CaAu2Zn3 (C2/m) / r2SCAN meta-GGA / real part of the dielectric function at 633 nm: -16 / imaginary part of the dielectric function at 633 nm: 13
ZnPd2Sc4 (R-3m) / r2SCAN meta-GGA / real part of the dielectric function at 633 nm: -2.9 / imaginary part of the dielectric function at 633 nm: 8.9